Calculated properties

- BiSbS2I2 in Pmc21, No. 26, atomically thin sheet, 1-layer-thick film: PBEsol+D3(BJ) heat of formation -0.6 eV atom⁻¹
- Na2BiSbO6 in R3, No. 146: r²SCAN heat of formation -1.6 eV atom⁻¹
- Bi2Sb4Se3Te6 in C2/m, No. 12, atomically thin sheet, 1-layer-thick film: PBE+D3(BJ) heat of formation -0.1 eV atom⁻¹
- ordered Ba0.5Sr0.5Hf0.5Ti0.5O3 in Pmmm, No. 47: GGA-PBE heat of formation -3.2 eV atom⁻¹